Simulation summary

1. Rb2BiPuTe4 [P2/m]: r2SCAN+rVV10 average net Bader charge per Rb atom 0.78 e, average net Bader charge per Bi atom 0.91 e, average net Bader charge per Pu atom 1.63 e, average net Bader charge per Te atom -1.02 e
2. VFe$_4$Ga intermetallic [C2/m, #12]: DFT (r2SCAN) average net Bader charge per V atom 0.85 e, average net Bader charge per Fe atom -0.17 e, average net Bader charge per Ga atom -0.16 e
3. cesium calcium bismuth chloride CsCaBiCl$_6$ [P312, #149]: r2SCAN+rVV10 average net Bader charge per Cs atom 0.90 e, average net Bader charge per Ca atom 1.60 e, average net Bader charge per Bi atom 1.77 e, average net Bader charge per Cl atom -0.71 e
4. Ti$_6$VNi$_5$ intermetallic [P2/m, #10]: DFT (r2SCAN) average net Bader charge per Ti atom 1.20 e, average net Bader charge per V atom -0.08 e, average net Bader charge per Ni atom -1.42 e
5. C$_{21}$H$_{17}$NO [Pc, #7]: r2SCAN+rVV10 average net Bader charge per C atom 0.07 e, average net Bader charge per H atom 0.06 e, average net Bader charge per O atom -1.23 e, average net Bader charge per N atom -1.24 e
6. tantalum niobium boride TaNbB [Cmcm, #63]: DFT (r2SCAN) average net Bader charge per Ta atom 0.10 e, average net Bader charge per Nb atom 0.97 e, average net Bader charge per B atom -1.08 e
7. AgCuGeSe$_3$ [Cc, #9]: DFT (r2SCAN) average net Bader charge per Ag atom 0.34 e, average net Bader charge per Cu atom 0.44 e, average net Bader charge per Ge atom 0.95 e, average net Bader charge per Se atom -0.58 e
8. Y$_8$Ge$_3$CTe$_4$ [R$\bar{3}$m, #166]: r2SCAN+rVV10 average net Bader charge per Y atom 1.75 e, average net Bader charge per Ge atom -2.06 e, average net Bader charge per C atom -2.32 e, average net Bader charge per Te atom -1.37 e
9. cobalt palladium tin selenide Co$_2$PdSn$_4$Se$_{12}$ [C2/m, #12]: r2SCAN+rVV10 average net Bader charge per Co atom 0.60 e, average net Bader charge per Pd atom 0.13 e, average net Bader charge per Sn atom 1.31 e, average net Bader charge per Se atom -0.55 e
10. Dy3Si3O10F [P21/c]: DFT (r2SCAN) average net Bader charge per Dy atom 2.30 e, average net Bader charge per Si atom 3.32 e, average net Bader charge per O atom -1.60 e, average net Bader charge per F atom -0.81 e
11. MgZr2Cu [P4mm]: DFT (r2SCAN) average net Bader charge per Mg atom 1.25 e, average net Bader charge per Zr atom 0.19 e, average net Bader charge per Cu atom -1.63 e
12. ScZr$_2$Ga$_2$ intermetallic [P4/mbm, #127]: DFT (r2SCAN) average net Bader charge per Sc atom 1.35 e, average net Bader charge per Zr atom 1.04 e, average net Bader charge per Ga atom -1.71 e